Simulation summary

Ni₂HfGe₂ (space group I4/mmm), neutral nickel monovacancy, 25-atom cell, chemical potentials of the pure elements
functional: DFT (r2SCAN)
defect formation energy: 0.31 eV